We ran HSE06 on Si_C near the interface of SiO2 with the polar (0001) and (000-1) faces of 4H-SiC (5.8 Å into the 4H-SiC from interface 2, the C face, (000-1), of 4H-SiC against SiO2, at a site bonded to 4 Si) (remark: one site in one model; shallow levels aren't counted) and found that its stable charge with the Fermi level at the VBM of 4H-SiC is 1 e and its stable charge with the Fermi level at the CBM of 4H-SiC is 0.00 e.